Computed values

BaHCl3 (P2_1/c)
functional: r2SCAN+rVV10 shifted to the HSE06 gap
onset of direct absorption at 1 per μm: 7.05 eV
calculated onset above band gap: 0.21 eV
onset of direct absorption at 10 per μm: 7.38 eV
direct absorption at 589 nm: 0.00 per μm
efficiency of an ideal solar cell 0.5 μm thick by direct absorption: 0.0 %

potassium neptunium chloride KNpCl5 (C2/c)
functional: r2SCAN+rVV10 shifted to the HSE06 gap
onset of direct absorption at 1 per μm: 3.77 eV
calculated onset above band gap: 0.44 eV
onset of direct absorption at 10 per μm: 4.57 eV
direct absorption at 589 nm: 0.00 per μm
efficiency of an ideal solar cell 0.5 μm thick by direct absorption: 0.5 %